formula, symmetry, system, theory, remark, electron effective mass m* [m_e]
rhombohedral Li2YO6I, "R-3, no. 148", -, HISS, -, 0.91
monoclinic InAl2Ga2P3As2, "Cm, no. 8", -, DFT-r2SCAN, doubtful, 0.38
monoclinic SbSeCl, "C2/m, no. 12", "nanosheet, 1-layer-thick film", r²SCAN+D3(BJ)-ATM, -, 0.27
orthorhombic TlIn4I5, "Immm, no. 71", -, DFT-r2SCAN, doubtful, 0.29
Al6PAs5, C2, -, DFT-r2SCAN, -, 0.31
rhombohedral CdCl2, "R-3m, no. 166", -, r²SCAN+D3(BJ), -, 0.38
tetragonal Cs2PbCl2At2, "I4/mmm, no. 139", -, DFT-HSE06, -, 0.34
MgPb4S4Se, C2/m, -, DFT-r2SCAN, -, 0.24
tetragonal Rb2NbO3F, "I4mm, no. 107", -, DFT-PBEsol, doubtful, 0.42
Ba2Sr2SeTe3, Cmmm, -, DFT-HSE06, doubtful, 0.37
monoclinic Ga5NPAs3, "Cm, no. 8", -, r²SCAN+D3(BJ)+SOC, doubtful: the gap is so narrow that the bands may be inverted, 0.05
monoclinic AlGa3S6, "Cm, no. 8", -, DFT-r2SCAN, doubtful, 0.53
monoclinic HgAlGaSe2, "C2/m, no. 12", -, DFT (LDA), doubtful, 0.23
monoclinic CoCl3, "C2/m, no. 12", "nanosheet, layer count 3", DFT (LDA), -, 3.95
monoclinic Sr5CaSeTe5, "Cm, no. 8", -, DFT-PBEsol, doubtful, 0.34
orthorhombic CsAlSe2, "Ama2, no. 40", -, DFT-r2SCAN, -, 0.33